Relaxed structures from a DFT study of atomic I adsorbed on Si-terminated TaSi2(10-12) precovered with 11.8 Si per nm²

They can include metastable forms and reference structures, such as a clean host or a free molecule. Learned potentials proposed many of the starting structures, and made any amorphous part.

A slab (ISi78Ta27), relaxed in rev-vdW-DF2 with the first 45 atoms held:
106
Lattice="14.3049 0 0 -4.6427 10.6756 0 0 0 25" pbc="T T F"
Si 10.787 1.638 6
Si 6.519 2.264 6.038
Si -0.298 5.197 6
Si 9.74 5.822 6.038
Si 2.923 8.755 6
Si -1.344 9.381 6.038
Si 13.721 0.529 6.488
Si 2.636 4.087 6.488
Si 5.857 7.646 6.488
Ta 8.317 0.564 6.88
Si 4.068 1.101 6.86
Ta 11.538 4.123 6.88
Si 7.289 4.66 6.86
Ta 0.454 7.681 6.88
Si 10.509 8.218 6.86
Ta 0.257 3.004 7.31
Ta 3.478 6.563 7.31
Ta 6.698 10.121 7.31
Ta 1.67 0.107 7.74
Ta 4.891 3.665 7.74
Ta 8.112 7.224 7.74
Si 9.069 3.049 7.759
Si -2.015 6.607 7.759
Si 1.205 10.166 7.759
Si 12.182 1.921 8.132
Si 1.098 5.48 8.132
Si 4.319 9.038 8.132
Si 6.761 2.045 8.581
Si 2.493 2.671 8.62
Si 9.981 5.604 8.581
Si 5.714 6.229 8.62
Si -1.103 9.162 8.581
Si 8.935 9.788 8.62
Si 9.695 0.936 9.069
Si -1.389 4.494 9.069
Si 1.831 8.053 9.069
Si 0.042 1.508 9.442
Si 3.263 5.067 9.442
Si 6.483 8.625 9.442
Ta 4.291 0.971 9.461
Ta 7.512 4.53 9.461
Ta 10.733 8.088 9.461
Ta 10.536 3.411 9.891
Ta -0.548 6.97 9.891
Ta 2.672 10.528 9.891
Si 5.047 3.47 10.303
Si 8.244 7.006 10.287
Ta 4.082 7.635 10.333
Si -2.829 10.56 10.288
Ta 11.936 0.52 10.357
Ta 0.86 4.083 10.353
Si 8.18 2.297 10.718
Si 11.389 5.869 10.668
Si 0.302 9.409 10.694
Si 5.971 6.021 11.137
Si 9.189 9.604 11.141
Si 2.75 2.481 11.158
Si 12.787 3.104 11.196
Si 4.903 10.144 11.182
Si 1.689 6.64 11.285
Si 5.68 1.355 11.629
Si 8.89 4.884 11.638
Si -2.155 8.424 11.66
Ta 3.554 4.948 12.023
Ta 0.315 1.403 12.051
Si 10.368 1.937 12.147
Si -0.737 5.498 12.127
Ta 6.771 8.495 12.099
Si 2.469 9.004 12.098
Ta 9.722 7.372 12.334
Ta 3.226 0.234 12.376
Ta 6.513 3.806 12.408
Ta 11.1 4.501 12.842
Ta 7.848 0.883 12.933
Si 4.266 7.366 12.949
Si 12.116 0.294 13.022
Si 1.211 3.905 12.979
Ta 0.055 8.038 12.952
Si 4.206 2.648 13.248
Si 7.402 6.181 13.296
Si -3.686 9.723 13.254
Si 0.887 10.435 13.522
Si 12.856 2.65 13.65
Si 8.94 3.259 13.679
Si -2.435 6.872 13.709
Si 5.271 10.166 13.662
Si 1.849 1.687 14.189
Si 5.152 5.194 14.234
Si 2.378 8.014 14.438
Si 8.491 8.683 14.355
Si 0.2 5.798 14.473
Si 2.565 5.62 14.606
Si 9.354 6.324 14.729
Si 6.013 7.671 14.725
Si 13.89 0.495 14.782
Si -1.32 9.775 14.751
Si 6.916 3.038 14.869
Si -1.738 4.412 15.153
Si 6.775 0.777 15.409
Si 3.558 2.705 15.537
Si 3.77 9.748 15.522
Si 10.163 4.258 15.59
Si -1.236 7.569 15.594
Si 4.521 0.606 16.135
Si 4 4.892 16.384
I 4.471 0.042 18.553

A slab (ISi78Ta27), relaxed in rev-vdW-DF2 with the first 45 atoms held:
106
Lattice="14.3049 0 0 -4.6427 10.6756 0 0 0 25" pbc="T T F"
Si 10.787 1.638 6
Si 6.519 2.264 6.038
Si -0.298 5.197 6
Si 9.74 5.822 6.038
Si 2.923 8.755 6
Si -1.344 9.381 6.038
Si 13.721 0.529 6.488
Si 2.636 4.087 6.488
Si 5.857 7.646 6.488
Ta 8.317 0.564 6.88
Si 4.068 1.101 6.86
Ta 11.538 4.123 6.88
Si 7.289 4.66 6.86
Ta 0.454 7.681 6.88
Si 10.509 8.218 6.86
Ta 0.257 3.004 7.31
Ta 3.478 6.563 7.31
Ta 6.698 10.121 7.31
Ta 1.67 0.107 7.74
Ta 4.891 3.665 7.74
Ta 8.112 7.224 7.74
Si 9.069 3.049 7.759
Si -2.015 6.607 7.759
Si 1.205 10.166 7.759
Si 12.182 1.921 8.132
Si 1.098 5.48 8.132
Si 4.319 9.038 8.132
Si 6.761 2.045 8.581
Si 2.493 2.671 8.62
Si 9.981 5.604 8.581
Si 5.714 6.229 8.62
Si -1.103 9.162 8.581
Si 8.935 9.788 8.62
Si 9.695 0.936 9.069
Si -1.389 4.494 9.069
Si 1.831 8.053 9.069
Si 0.042 1.508 9.442
Si 3.263 5.067 9.442
Si 6.483 8.625 9.442
Ta 4.291 0.971 9.461
Ta 7.512 4.53 9.461
Ta 10.733 8.088 9.461
Ta 10.536 3.411 9.891
Ta -0.548 6.97 9.891
Ta 2.672 10.528 9.891
Si 5.048 3.461 10.305
Si 8.243 7.007 10.281
Ta 4.08 7.639 10.336
Si -2.828 10.557 10.285
Ta 11.938 0.519 10.356
Ta 0.862 4.082 10.358
Si 8.187 2.293 10.714
Si 11.391 5.865 10.666
Si 0.3 9.411 10.701
Si 5.97 6.024 11.132
Si 9.19 9.602 11.135
Si 2.751 2.478 11.158
Si 12.787 3.104 11.191
Si 4.903 10.145 11.176
Si 1.689 6.649 11.292
Si 5.675 1.349 11.64
Si 8.9 4.883 11.628
Si -2.148 8.415 11.659
Ta 3.546 4.948 12.046
Ta 0.31 1.394 12.05
Si 10.373 1.937 12.149
Si -0.744 5.495 12.119
Ta 6.769 8.494 12.102
Si 2.448 9.021 12.099
Ta 9.723 7.373 12.319
Ta 3.223 0.223 12.368
Ta 6.527 3.803 12.4
Ta 11.104 4.499 12.844
Ta 7.845 0.894 12.937
Si 4.272 7.395 12.942
Si 12.137 0.29 13.018
Si 1.183 3.869 12.987
Ta 0.056 8.04 12.956
Si -3.678 9.72 13.238
Si 4.212 2.65 13.258
Si 7.439 6.186 13.276
Si 12.86 2.645 13.64
Si 5.288 10.212 13.646
Si 0.87 10.451 13.608
Si 8.937 3.265 13.669
Si -2.453 6.877 13.699
Si 5.23 5.288 14.149
Si 1.883 1.661 14.185
Si 8.504 8.69 14.34
Si 2.441 5.722 14.468
Si 0.102 5.763 14.466
Si 2.411 8.096 14.455
Si 9.361 6.351 14.733
Si 6.037 7.671 14.727
Si 13.909 0.48 14.789
Si 6.892 2.974 14.829
Si -1.242 9.804 14.781
Si -1.764 4.346 15.19
Si 6.77 0.749 15.439
Si 3.828 9.803 15.51
Si 3.704 2.379 15.566
Si 10.125 4.269 15.58
Si -1.253 7.584 15.571
Si 3.875 4.667 15.981
Si 4.642 0.37 16.49
I 4.341 5.703 18.171
